Computed values

Ge4Se3S (P-1, triclinic) by r²SCAN+D4 -> D_calc 4.98 g/cm³, energy above the convex hull of competing phases 21 meV per atom
La4PtTe3 (Cmmm, orthorhombic) by r²SCAN -> D_calc 7.11 g/cm³, energy above the convex hull of competing phases 27 meV per atom, cohesive energy per atom 5.20 eV per atom, Fermi-level density of states 0.68 per eV per atom